{"compound": "Mo3WS4Se4", "space_group": "P3m1, no. 156", "system": "Sb substitutional on Mo (site 1 of 3), 1-in-9 replacement", "method": "PBE+D3(BJ)", "lattice constant a [Å]": 3.239, "lattice constant c [Å]": 24.93, "mean distance from the doped site to its 6 nearest neighbours [Å]": 2.711, "change in volume per atom [%]": 1.941}
{"compound": "CuAs2 (1 0 0) surface", "space_group": "Pnnm, no. 58", "system": "11.9 Å thin film", "method": "DFT (PBE)", "density of states within about 0.2 eV of the Fermi level [states/eV per atom]": 0.357}
{"compound": "In2SeS", "space_group": "P-6m2", "method": "PBE+D3(BJ)", "bulk modulus [GPa]": 30}
{"compound": "FeLiAs", "space_group": "P4/nmm, no. 129", "method": "r2SCAN meta-GGA", "density of states within about 0.4 eV of the Fermi level [states/eV per atom]": 0.555, "spin polarisation near the Fermi level [%]": 5.20, "largest spin moment on one atom [μB]": 2.152}
{"compound": "MoTiS4", "space_group": "P-6m2, no. 187", "system": "neutral Ti self-interstitial, 24-atom simulation cell, with respect to the elemental phases", "method": "revPBE", "remark": "doubtful: it includes the strain energy of another functional's geometry", "formation energy [eV]": -1.7}
{"compound": "Pb4TeS3", "space_group": "Pm-3m, no. 221", "method": "DFT (PBE)", "remark": "doubtful: the cell and its end members may not have kept one structure", "energy of mixing from PbS and PbTe in the Fm-3m structure [meV/atom]": 71.49}
{"compound": "Ga3AlN2P2", "space_group": "Cmm2", "system": "Zn substituting for Ga (site 2 of 2), 16.7% Zn", "method": "DFT (PBEsol)", "lattice constant a [Å]": 7.049, "lattice constant b [Å]": 6.702, "lattice constant c [Å]": 5.107, "mean distance from the doped site to its 4 nearest neighbours [Å]": 2.197, "change in volume per atom [%]": -0.944}
{"compound": "Ag2CeAs2", "space_group": "P-3m1", "system": "(11-20) surface, 6.5 Å film", "method": "DFT (PBE)", "ionization energy [eV]": 4.2}